a near-interface O vacancy complexed with 2 H atoms at Si<sub>4</sub>O<sub>5</sub>N<sub>2</sub>/Si(001) (4.7 Å from interface 1 on the amorphous Si<sub>4</sub>O<sub>5</sub>N<sub>2</sub> side) was studied in DFT (r2SCAN) (remark: one site in one model; its depth differs with its charge; not checked against measurements), where its binding energy (positive if bound) relative to 2 separate atoms of interstitial H 4.3 Å into the amorphous Si4O5N2 (Fermi level at mid-gap of Si) equals 5.15 eV and its binding energy (positive if bound) relative to 2 separate atoms of interstitial H 4.3 Å into the amorphous Si4O5N2 (Fermi level at the CBM of Si) equals 4.39 eV.